First-principles data

formula; space group; method; computed smallest direct gap [eV]
LuSeF; P4/nmm; r2SCAN meta-GGA; 1.559